{"compound": "In-Ga-Zn oxide (amorphous, 2:1:3 metal atomic ratio)", "system": "O atom (bonded to 2 In and 2 Zn; 3.13 Å from the defect) at an O vacancy (charge 0; the missing O was bonded to 1 Ga and 3 Zn; nearest metals Ga at 1.6 Å, Zn at 1.7 Å, Zn at 1.9 Å, Zn at 2.4 Å and Zn at 3.4 Å)", "method": "r²SCAN", "remark": "such values missed their lab check; a learned potential made the glass", "nuclear quadrupole coupling constant C_Q of ¹⁷O [MHz]": -2.41, "η (EFG)": 0.59}
{"compound": "amorphous In-Ga-O with In:Ga = 1:5", "system": "O atom (bonded to 3 Ga at 1.83 to 1.91 Å) (the higher in coupling of 2 such), quenched structure 7, no defects", "method": "HSE06 on r2SCAN geometries", "remark": "such values missed their lab check; a learned potential made the glass", "nuclear quadrupole coupling constant C_Q of ¹⁷O [MHz]": 5.39}
{"compound": "amorphous In-Zn-O with In:Zn = 5:1", "system": "O atom (bonded to 4 In; 3.61 Å from the defect) at interstitial H (charge +1; as a hydroxyl; nearest metals In at 2.6 Å, In at 2.7 Å, In at 2.8 Å, In at 2.9 Å and In at 3.1 Å)", "method": "LAK on r2SCAN geometries", "remark": "such values missed their lab check; a learned potential made the glass", "nuclear quadrupole coupling constant C_Q of ¹⁷O [MHz]": -2.08}
{"compound": "amorphous Ga2O3", "system": "O atom (bonded to 3 Ga at 1.86 to 1.90 Å) (the highest in coupling of 4 such), defect-free, quenched sample 7", "method": "r²SCAN", "remark": "such values missed their lab check; a learned potential made the glass", "nuclear quadrupole coupling constant C_Q of ¹⁷O [MHz]": 6.74, "η (EFG)": 0.30}
{"compound": "amorphous In-Zn-O with In:Zn = 1:5", "system": "O atom (bonded to 1 In and 3 Zn at 1.96 to 2.24 Å), quenched structure 6, no defects", "method": "HSE06 on r2SCAN geometries", "remark": "such values missed their lab check; a learned potential made the glass", "nuclear quadrupole coupling constant C_Q of ¹⁷O [MHz]": 3.64}
{"compound": "amorphous Ga-Zn-O with Ga:Zn = 1:2", "system": "O atom (bonded to 1 Ga and 2 Zn; 3.36 Å from the defect) at an O vacancy (charge +2; the missing O was bonded to 1 Ga and 3 Zn; nearest metals Ga at 2.1 Å, Zn at 2.3 Å, Zn at 2.4 Å, Zn at 2.5 Å and Zn at 3.2 Å)", "method": "r²SCAN", "remark": "such values missed their lab check; a learned potential made the glass", "nuclear quadrupole coupling constant C_Q of ¹⁷O [MHz]": 4.71, "η (EFG)": 0.29}
{"compound": "amorphous In-Zn-O with In:Zn = 1:1", "system": "O atom (bonded to 1 In and 3 Zn; 3.20 Å from the defect) at an O vacancy holding one H (charge +1; as H on metal; the missing O was bonded to 1 In and 2 Zn; nearest metals Zn at 1.8 Å, In at 2.1 Å, Zn at 2.4 Å, Zn at 3.4 Å and Zn at 3.5 Å)", "method": "HSE06 on r2SCAN geometries", "remark": "such values missed their lab check; a learned potential made the glass; the structure isn't a minimum in HSE06", "nuclear quadrupole coupling constant C_Q of ¹⁷O [MHz]": 2.76}
{"compound": "amorphous In-Zn-O with In:Zn = 2:1", "system": "O atom (bonded to 4 In and 1 Zn; 3.48 Å from the defect) at interstitial H (charge +1; as a hydroxyl; nearest metals In at 2.6 Å, In at 2.6 Å, In at 2.6 Å, In at 2.7 Å and Zn at 2.8 Å)", "method": "r²SCAN", "remark": "such values missed their lab check; a learned potential made the glass; includes a lasting rearrangement of the glass", "nuclear quadrupole coupling constant C_Q of ¹⁷O [MHz]": -1.84, "η (EFG)": 0.42}
{"compound": "a-In2O3", "system": "O atom (bonded to 4 In; 3.71 Å from the defect) at interstitial H (charge -1; as a hydroxyl; nearest metals In at 2.6 Å, In at 2.7 Å, In at 2.7 Å, In at 2.9 Å and In at 2.9 Å)", "method": "HSE06 on r2SCAN geometries", "remark": "such values missed their lab check; a learned potential made the glass; metals trap two of the electrons, and in HSE06 such forms are almost never as stable as charge +1; includes a lasting rearrangement of the glass", "nuclear quadrupole coupling constant C_Q of ¹⁷O [MHz]": -1.63}
{"compound": "In-Ga-Zn oxide (amorphous, 2:3:1 metal atomic ratio)", "system": "O atom (bonded to 1 In and 2 Ga at 1.82 to 2.32 Å), quenched structure 5, no defects", "method": "HSE06 on r2SCAN geometries", "remark": "such values missed their lab check; a learned potential made the glass", "nuclear quadrupole coupling constant C_Q of ¹⁷O [MHz]": 5.85}
{"compound": "amorphous Ga-Zn-O with Ga:Zn = 1:5", "system": "O atom (bonded to 1 Ga and 3 Zn; 3.10 Å from the defect) at an O vacancy (charge 0; the missing O was bonded to 4 Zn; nearest metals Zn at 1.5 Å, Zn at 1.8 Å, Zn at 1.9 Å, Zn at 2.5 Å and Zn at 3.3 Å)", "method": "LAK on r2SCAN geometries", "remark": "such values missed their lab check; a learned potential made the glass", "nuclear quadrupole coupling constant C_Q of ¹⁷O [MHz]": 3.63}
{"compound": "amorphous Ga-Zn-O with Ga:Zn = 2:1", "system": "O atom (bonded to 2 Ga and 1 Zn at 1.80 to 1.96 Å), quenched structure 7, no defects", "method": "r²SCAN", "remark": "such values missed their lab check; a learned potential made the glass", "nuclear quadrupole coupling constant C_Q of ¹⁷O [MHz]": 4.22, "η (EFG)": 0.85}
{"compound": "amorphous In-Ga-Zn oxide (In:Ga:Zn = 1:1:4)", "system": "O atom (bonded to 2 In and 2 Zn; 2.76 Å from the defect) (the higher in coupling of 2 such) at an O vacancy holding two H (charge 0; as two H on metals; the missing O was bonded to 2 In and 2 Zn; nearest metals In at 2.0 Å, Zn at 2.1 Å, Zn at 2.2 Å, In at 2.9 Å and Ga at 3.1 Å)", "method": "r²SCAN", "remark": "such values missed their lab check; a learned potential made the glass; the sign means little, as η is near 1", "nuclear quadrupole coupling constant C_Q of ¹⁷O [MHz]": 2.98, "η (EFG)": 0.91}
{"compound": "amorphous In-Ga-Zn oxide (In:Ga:Zn = 2:1:2)", "system": "O atom (bonded to 2 In and 2 Ga at 1.84 to 2.23 Å), defect-free, quenched sample 6", "method": "r²SCAN", "remark": "such values missed their lab check; a learned potential made the glass", "nuclear quadrupole coupling constant C_Q of ¹⁷O [MHz]": 2.34, "η (EFG)": 0.63}
{"compound": "In-Ga-Zn oxide (amorphous, 3:2:1 metal atomic ratio)", "system": "O atom (bonded to 4 In; 3.20 Å from the defect) at an O vacancy (charge +2; the missing O was bonded to 4 In; nearest metals In at 2.3 Å, In at 2.5 Å, In at 2.6 Å, In at 2.9 Å and In at 3.2 Å)", "method": "HSE06 on r2SCAN geometries", "remark": "such values missed their lab check; a learned potential made the glass", "nuclear quadrupole coupling constant C_Q of ¹⁷O [MHz]": -2.90}
{"compound": "amorphous In-Ga-O with In:Ga = 2:1", "system": "O atom (bonded to 3 In and 1 Ga at 2.04 to 2.32 Å), quenched structure 6, no defects", "method": "HSE06 on r2SCAN geometries", "remark": "such values missed their lab check; a learned potential made the glass", "nuclear quadrupole coupling constant C_Q of ¹⁷O [MHz]": -2.52}
{"compound": "amorphous In-Zn-O with In:Zn = 1:2", "system": "O atom (bonded to 2 In and 2 Zn; 3.01 Å from the defect) at interstitial H (charge -1; as H on metal; nearest metals Zn at 1.6 Å, Zn at 1.7 Å, Zn at 3.2 Å, Zn at 3.2 Å and Zn at 3.2 Å)", "method": "HSE06 on r2SCAN geometries", "remark": "such values missed their lab check; a learned potential made the glass; usually not the lowest form at this charge", "nuclear quadrupole coupling constant C_Q of ¹⁷O [MHz]": -2.09}
{"compound": "amorphous Ga-Zn-O with Ga:Zn = 5:1", "system": "O atom (bonded to 3 Ga; 3.07 Å from the defect) at an O vacancy with one H 3.9 Å away (charge +1; as H on metal; the missing O was bonded to 3 Ga; the metals nearest to the vacant site are Ga at 1.8 Å, Ga at 2.1 Å, Ga at 2.4 Å, Ga at 2.9 Å and Ga at 3.2 Å)", "method": "r²SCAN", "remark": "such values missed their lab check; a learned potential made the glass", "nuclear quadrupole coupling constant C_Q of ¹⁷O [MHz]": 6.08, "η (EFG)": 0.08}
{"compound": "amorphous Ga-Zn-O with Ga:Zn = 1:1", "system": "O atom (neighbours Ga at 1.84 Å (which has 3 O), Ga at 1.87 Å (4 O), Zn at 2.09 Å (4 O); 2.07 Å from the defect) at an O vacancy holding one H (charge +1; as H on metal; the missing O was bonded to 2 Ga and 1 Zn; nearest metals Ga at 1.5 Å, Ga at 2.1 Å, Zn at 2.3 Å, Ga at 3.3 Å and Ga at 3.4 Å)", "method": "HSE06 on r2SCAN geometries", "remark": "such values missed their lab check; a learned potential made the glass", "nuclear quadrupole coupling constant C_Q of ¹⁷O [MHz]": 6.38, "η (EFG)": 0.14}
{"compound": "amorphous InGaZnO4 (cooled at 3 K/ps)", "system": "O atom (bonded to 3 Ga; 3.31 Å from the defect) at an O vacancy (charge +2; the missing O was bonded to 1 In and 1 Ga; nearest metals In at 2.3 Å, Zn at 2.9 Å, Ga at 3.1 Å, In at 3.2 Å and In at 3.3 Å)", "method": "HSE06 on r2SCAN geometries", "remark": "such values missed their lab check; a learned potential made the glass; includes a lasting rearrangement of the glass", "nuclear quadrupole coupling constant C_Q of ¹⁷O [MHz]": 4.55}
{"compound": "amorphous In-Ga-O with In:Ga = 1:1", "system": "O atom (bonded to 3 In and 1 Ga; to 2 In and 1 Ga without the defect; 2.85 Å from the defect) at an O vacancy holding two H (charge +2; as one H on metal and a hydroxyl; the missing O was bonded to 3 In and 1 Ga; nearest metals In at 2.0 Å, In at 2.2 Å, Ga at 2.4 Å, In at 2.8 Å and In at 3.8 Å)", "method": "r²SCAN", "remark": "such values missed their lab check; a learned potential made the glass", "nuclear quadrupole coupling constant C_Q of ¹⁷O [MHz]": 2.50, "η (EFG)": 0.33}
{"compound": "In-Ga-Zn oxide (amorphous, 1:2:1 metal atomic ratio)", "system": "O atom (bonded to 3 Ga; 3.64 Å from the defect) at an O vacancy (charge +2; the missing O was bonded to 1 In and 2 Zn; nearest metals Zn at 2.0 Å, In at 2.0 Å, Zn at 2.1 Å, Ga at 3.5 Å and In at 3.7 Å)", "method": "HSE06 on r2SCAN geometries", "remark": "such values missed their lab check; a learned potential made the glass; includes a lasting rearrangement of the glass", "nuclear quadrupole coupling constant C_Q of ¹⁷O [MHz]": 4.31}
{"compound": "amorphous In-Ga-O with In:Ga = 1:2", "system": "O atom (bonded to 1 In and 2 Ga at 1.86 to 2.21 Å), quenched structure 7, no defects", "method": "HSE06 on r2SCAN geometries", "remark": "such values missed their lab check; a learned potential made the glass", "nuclear quadrupole coupling constant C_Q of ¹⁷O [MHz]": 4.21}
{"compound": "amorphous In-Ga-O with In:Ga = 3:1", "system": "O atom (bonded to 2 In and 2 Ga; 2.64 Å from the defect) at an O vacancy (charge +2; the missing O was bonded to 2 In and 2 Ga; nearest metals Ga at 2.2 Å, Ga at 2.3 Å, In at 2.3 Å, In at 2.4 Å and Ga at 3.6 Å)", "method": "HSE06 on r2SCAN geometries", "remark": "such values missed their lab check; a learned potential made the glass", "nuclear quadrupole coupling constant C_Q of ¹⁷O [MHz]": 1.06}
{"compound": "In-Ga-Zn oxide (amorphous, 5:1:3 metal atomic ratio)", "system": "O atom (bonded to 2 In, 1 Ga and 1 Zn; 3.23 Å from the defect) at interstitial H (charge -1; as H on metal; nearest metals In at 1.8 Å, In at 1.9 Å, Zn at 2.8 Å, Ga at 2.9 Å and Zn at 3.2 Å)", "method": "HSE06 on r2SCAN geometries", "remark": "such values missed their lab check; a learned potential made the glass; usually not the lowest form at this charge", "nuclear quadrupole coupling constant C_Q of ¹⁷O [MHz]": 2.44}
{"compound": "In-Ga-Zn oxide (amorphous, 1:1:2 metal atomic ratio)", "system": "O atom (bonded to 2 In, 1 Ga and 1 Zn; 3.11 Å from the defect) at an O vacancy (charge 0; the missing O was bonded to 1 In, 1 Ga and 2 Zn; nearest metals Zn at 1.8 Å, In at 1.9 Å, Zn at 1.9 Å, Ga at 2.5 Å and Zn at 3.4 Å)", "method": "LAK on r2SCAN geometries", "remark": "such values missed their lab check; a learned potential made the glass", "nuclear quadrupole coupling constant C_Q of ¹⁷O [MHz]": -2.28}
{"compound": "In-Ga-Zn oxide (amorphous, 5:1:6 metal atomic ratio)", "system": "O atom (of a hydroxyl; neighbours In at 2.24 Å (which has 6 O), In at 2.25 Å (5 O), Zn at 2.27 Å (5 O); H at 0.970 Å; 0.97 Å from the defect) at interstitial H (charge +1; as a hydroxyl; nearest metals In at 2.6 Å, In at 2.6 Å, Zn at 2.7 Å, Zn at 2.7 Å and In at 3.0 Å)", "method": "r²SCAN", "remark": "such values missed their lab check; a learned potential made the glass", "nuclear quadrupole coupling constant C_Q of ¹⁷O [MHz]": -6.35, "η (EFG)": 0.74}
{"compound": "In-Ga-Zn oxide (amorphous, 3:1:1 metal atomic ratio)", "system": "O atom (bonded to 2 In and 2 Zn; 2.81 Å from the defect) at interstitial H (charge +1; as a hydroxyl; nearest metals Ga at 2.4 Å, Zn at 2.4 Å, Zn at 2.7 Å, In at 3.0 Å and In at 3.2 Å)", "method": "r²SCAN", "remark": "such values missed their lab check; a learned potential made the glass", "nuclear quadrupole coupling constant C_Q of ¹⁷O [MHz]": 1.93, "η (EFG)": 0.72}
{"compound": "amorphous In-Ga-Zn oxide (In:Ga:Zn = 1:4:1)", "system": "O atom (bonded to 1 In, 2 Ga and 1 Zn at 1.92 to 2.44 Å), defect-free, quenched sample 7", "method": "r²SCAN", "remark": "such values missed their lab check; a learned potential made the glass; the sign means little, as η is near 1", "nuclear quadrupole coupling constant C_Q of ¹⁷O [MHz]": -2.81, "η (EFG)": 0.92}